First-principles data

Crystal  System  Functional  Result
Ir(Me-amd)(CO)2 adsorbed on Al/Ir-terminated IrAl(110)  Me-amd: N,N'-dimethylacetamidinate  rev-vdW-DF2  length of the C–C bond in the adsorbed state 1.50 angstrom; Ir–N bond length in the adsorbate 2.25 angstrom; largest Ir-C bond length inside the adsorbate 2.06 angstrom; largest C-O bond length inside the adsorbate 1.19 angstrom
CH₃CH₂CH₂CH₃* on Al/Ni-terminated NiAl(110)  -  rev-vdW-DF2  length of the C–C bond in the adsorbed state 1.53 angstrom
surface fragment Al(Me-amd)(CH₃) on the Al/Co-terminated (110) face of CoAl  Me-amd: N,N'-dimethylacetamidinate  rev-vdW-DF2  length of the C–C bond in the adsorbed state 1.49 angstrom
CH₃CH₂CH₂CH₃/C54-TiSi₂(111) (Si-terminated)  -  rev-vdW-DF2  length of the C–C bond in the adsorbed state 1.53 angstrom